Formula; Symmetry; Case; Theory; Remark; Result
zinc-blende SiC; -; substitutional P on the Si site complexed with substitutional O on the C site (P_Si–O_C); r2SCAN; -; "(+3/+2) defect level above the top of the valence band -0.05 eV; (+2/+1) defect level above the top of the valence band 0.70 eV"
K2ZrGe2O7; C2/c; Zr on K's site; r2SCAN with HSE06 band edges; -; "(+3/+1) defect level above the top of the valence band 2.71 eV; (+3/+1) defect level below the bottom of the conduction band 3.23 eV; (+1/-3) defect level above the top of the valence band 4.55 eV; (+1/-3) defect level below the bottom of the conduction band 1.39 eV"
hexagonal ZnTe; P6₃mc; Zn self-interstitial (Znᵢ); HSE06; -; "(+2/+1) defect level above the top of the valence band 0.62 eV; (+2/+1) defect level below the bottom of the conduction band 1.72 eV; (+1/0) defect level above the top of the valence band 1.12 eV; (+1/0) defect level below the bottom of the conduction band 1.23 eV"
monoclinic HfO₂; P2₁/c; O-site vacancy complexed with substitutional Ba on the Hf site (V_O–Ba_Hf); r2SCAN; "the host may rearrange around Ba_Hf–v_O(+2); a lower state of Ba_Hf–v_O(+2) may be missing"; (+2/0) defect level above the top of the valence band 0.16 eV
Li₃NbO₄; P2/c; interstitial H atom (Hᵢ); r2SCAN with HSE06 band edges; further charges may be stable; "(+1/-1) defect level above the top of the valence band 4.59 eV; (+1/-1) defect level below the bottom of the conduction band 0.89 eV"
YBiO₃; Pnma; substitutional F on the O site (F_O), site 8d at 0.18 0.57 0.66; r2SCAN with HSE06 band edges; -; "(+1/0) defect level above the top of the valence band 2.82 eV; (+1/0) defect level below the bottom of the conduction band 1.12 eV; (0/-1) defect level above the top of the valence band 2.85 eV; (0/-1) defect level below the bottom of the conduction band 1.09 eV"
triclinic Ag₂Mo₂O₇; -; substitutional Cd on the Ag site (Cd_Ag), site 2i at 0.23 0.73 0.54; r2SCAN with HSE06 band edges; further charges may be stable; "(+1/0) defect level above the top of the valence band 2.42 eV; (+1/0) defect level below the bottom of the conduction band 0.66 eV"
MgSiAsP; I2₁2₁2₁; Si-site vacancy (V_Si); r2SCAN with HSE06 band edges; further charges may be stable; "(-2/-3) defect level above the top of the valence band 1.83 eV; (-2/-3) defect level below the bottom of the conduction band 0.06 eV"